AMSET without the carriers' screening of phonons (r2SCAN's bands fitted to HSE06's, with spin-orbit coupling) gives ordered Mg<sub>0.5</sub>Cd<sub>0.5</sub>Sb<sub>2</sub> [C2, monoclinic] an n-type Seebeck coefficient S (10¹⁹ cm⁻³, 600 K, AMSET) of -227 uV/K, a 1/τ<sub>POP</sub> (electrons, pure crystal, 600 K) of 37.1 per ps, a fraction of electron scattering due to polar phonons in the pure crystal at 600 K of 88 % and an electron conductivity σ<sub>n</sub> at 600 K (10¹⁹ electrons/cm³, AMSET) of 239 S/cm.
AMSET without the carriers' screening of phonons (r2SCAN's bands fitted to HSE06's, with spin-orbit coupling) predicts that Ba<sub>2</sub>SrNi<sub>3</sub>O<sub>9</sub> [R-3c, rhombohedral] (temperature: 600, bands: hse06, carriers: electrons, doping: 19) has an n-type Seebeck coefficient S (10¹⁹ cm⁻³, 600 K, AMSET) of -562 uV/K, an n-type PF_max at 600 K calculated with AMSET of 2.8 μW/(cm K²), an AMSET-calculated best-axis power factor (PF) at 600 K, maximized over electron concentration of 3.9 μW/(cm K²), a best-to-worst-axis S²σ ratio at 600 K from AMSET, at the electron concentration that maximizes the best-axis S²σ of 6.6 and a zT_max (n-type, 600 K, assumed κ<sub>lat</sub>) of 0.16.
AMSET without the carriers' screening of phonons (r2SCAN's bands fitted to HSE06's, with spin-orbit coupling) gives 2H-tungsten telluride (temperature: 600, bands: hse06, carriers: electrons, doping: 19) an n-type Seebeck coefficient S (10¹⁹ cm⁻³, 600 K, AMSET) of -492 uV/K, an n-type PF_max at 600 K calculated with AMSET of 140.0 μW/(cm K²), an AMSET-calculated best-axis power factor (PF) at 600 K, maximized over electron concentration of 178.1 μW/(cm K²), a best-to-worst-axis S²σ ratio at 600 K from AMSET, at the electron concentration that maximizes the best-axis S²σ of 2.8 and a zT_max (n-type, 600 K, assumed κ<sub>lat</sub>) of 3.35.
AMSET without the carriers' screening of phonons (r2SCAN's bands fitted to HSE06's, with spin-orbit coupling) predicts that Ba<sub>4</sub>ZnGa<sub>12</sub>Ge<sub>4</sub>P<sub>6</sub> [I-43m, cubic] (temperature: 600, bands: hse06, carriers: electrons, doping: 19) has an n-type Seebeck coefficient S (10¹⁹ cm⁻³, 600 K, AMSET) of -421 uV/K, an n-type PF_max at 600 K calculated with AMSET of 28.1 μW/(cm K²), an AMSET-calculated best-axis power factor (PF) at 600 K, maximized over electron concentration of 28.1 μW/(cm K²), a best-to-worst-axis S²σ ratio at 600 K from AMSET, at the electron concentration that maximizes the best-axis S²σ of 1.0 and a zT_max (n-type, 600 K, assumed κ<sub>lat</sub>) of 0.99.
AMSET without the carriers' screening of phonons (r2SCAN's bands fitted to HSE06's, with spin-orbit coupling) gives In<sub>4</sub>TeSe<sub>2</sub> [Pnnm, orthorhombic] (temperature: 600, bands: hse06, carriers: electrons, doping: 19) an n-type Seebeck coefficient S (10¹⁹ cm⁻³, 600 K, AMSET) of -184 uV/K, an n-type PF_max at 600 K calculated with AMSET of 5.6 μW/(cm K²), an AMSET-calculated best-axis power factor (PF) at 600 K, maximized over electron concentration of 6.0 μW/(cm K²), a best-to-worst-axis S²σ ratio at 600 K from AMSET, at the electron concentration that maximizes the best-axis S²σ of 1.3 and a zT_max (n-type, 600 K, assumed κ<sub>lat</sub>) of 0.27.
AMSET without the carriers' screening of phonons (r2SCAN's bands fitted to HSE06's, with spin-orbit coupling) gives Bi2OSe2 [P4/nmm] (temperature: 600, bands: hse06, carriers: electrons, doping: 19) an n-type Seebeck coefficient S (10¹⁹ cm⁻³, 600 K, AMSET) of -306 uV/K, an n-type PF_max at 600 K calculated with AMSET of 19.2 μW/(cm K²), an AMSET-calculated best-axis power factor (PF) at 600 K, maximized over electron concentration of 28.7 μW/(cm K²), a best-to-worst-axis S²σ ratio at 600 K from AMSET, at the electron concentration that maximizes the best-axis S²σ of 289.1 and a zT_max (n-type, 600 K, assumed κ<sub>lat</sub>) of 0.81.
AMSET without the carriers' screening of phonons (r2SCAN's bands fitted to HSE06's, with spin-orbit coupling) predicts that KNa<sub>3</sub>InGa<sub>3</sub>BiSb<sub>15</sub> [Pm, monoclinic] has an n-type Seebeck coefficient S (10¹⁹ cm⁻³, 600 K, AMSET) of -363 uV/K, a 1/τ<sub>POP</sub> (electrons, pure crystal, 600 K) of 55.3 per ps, a fraction of electron scattering due to polar phonons in the pure crystal at 600 K of 81 % and an electron conductivity σ<sub>n</sub> at 600 K (10¹⁹ electrons/cm³, AMSET) of 89 S/cm.
AMSET without the carriers' screening of phonons (r2SCAN's bands fitted to HSE06's, with spin-orbit coupling) gives AgCu<sub>3</sub>O<sub>2</sub> [I4<sub>1</sub>32, cubic] (temperature: 600, bands: hse06, carriers: electrons, doping: 19) an n-type Seebeck coefficient S (10¹⁹ cm⁻³, 600 K, AMSET) of -359 uV/K, an n-type PF_max at 600 K calculated with AMSET of 7.7 μW/(cm K²), an AMSET-calculated best-axis power factor (PF) at 600 K, maximized over electron concentration of 7.7 μW/(cm K²), a best-to-worst-axis S²σ ratio at 600 K from AMSET, at the electron concentration that maximizes the best-axis S²σ of 1.0 and a zT_max (n-type, 600 K, assumed κ<sub>lat</sub>) of 0.36.